DFT results

SrCoRh4P2 in Immm, orthorhombic by r2SCAN → theoretical density 8.513 g/cc, average nearest-neighbor distance ⟨dNN⟩ 2.358 Å, cell parameter a 3.849 Å, cell length b 6.758 Å, c-axis lattice parameter 9.302 Å, average distance from Rh to the nearest atom 2.326 Å
Hf2C in R-3m, rhombohedral by WC → DOS near EF (about ±0.2 eV) 0.569 states/eV per atom, average band velocity magnitude at EF 3.869 10⁵ m/s